Computed values

Crystal & Space group & Case & Theory & Remark & ΔE$_{sub}$ [eV] \\
\hline
LiCd$_2$InTe$_4$ & I$\bar{4}$2m & tin at the indium position (Sn$_\text{In}$), substituted fraction x = 1/4 & PET-OMat-S (machine-learned potential) & - & 0.80 \\
Sr$_2$CaPbSe$_4$ & P2/m & aluminum at the lead position (Al$_\text{Pb}$), substituted fraction x = 1/4 & r2SCAN+rVV10 & - & 1.32 \\
HfCrRuAl & F$\bar{4}$3m & titanium at the chromium position (Ti$_\text{Cr}$), substituted fraction x = 1/8 & r2SCAN+rVV10 & - & 0.60 \\
Ti$_5$Co$_2$ & P$\bar{1}$ & tantalum at the titanium position (Ta$_\text{Ti}$) (12-fold site), substituted fraction x = 1/20 & MS-B86bl & doubtful: it includes the strain energy of another functional's geometry & 0.44 \\